First-principles data

## InGaZnO₄ with an amorphous structure, Zn atom (neighbours O at 1.93, 2.06, 2.11 and 2.44 Å; H at 1.71 Å; nearest metal Zn at 2.72 Å; 1.71 Å from the defect) at an O vacancy holding two H (charge 0; as two H on metals; the missing O was bonded to 2 In, 1 Ga and 1 Zn; nearest metals Ga at 2.1 Å, In at 2.2 Å, Zn at 2.3 Å, In at 2.5 Å and Zn at 3.2 Å)
r2SCAN results
remark: not checked against measurements; a learned potential made the glass; with the core hole its sign may differ
initial-state Zn 1s binding-energy shift (relative to its element's mean in the defect-free film): -0.10 eV
initial-state Zn 1s binding-energy shift (relative to the same atom without the defect): 0.01 eV